First-principles data

According to DFT (LDA), the MgIrP(1 0 0) surface (Pnma) (d_slab = 12.7 Å) (remark: doubtful: it includes the strain energy of another functional's geometry) has a surface energy of 1.67 J/m².